Within r²SCAN+U, cubic Rb2LiFeF6 in Fm-3m is found to have a maximum atomic magnetic moment μ_max of 4.10 μB, a J_s of 0.00 T and an energy change from FM to the most stable non-FM ordering of -1.1 meV per magnetic atom.

Within DFT (r2SCAN), rhombohedral KGdPt3Sn in R3m is found to have an average volume per atom of 20.4 Å³ per atom.